Simulation summary

| formula | symmetry | case | functional | remark | result |
|---|---|---|---|---|---|
| SnGeSi<sub>2</sub>O<sub>8</sub> | P1, no. 1 | - | r²SCAN | - | enthalpy of formation -2.3 eV atom⁻¹ |
| calcium fluoride (CaF<sub>2</sub>) | Pnma, no. 62 | neutral O<sub>i</sub>, Ca-rich limit, 24-atom supercell | GGA-PBE | doubtful: it includes the strain energy of another functional's geometry | formation energy 3.4 eV |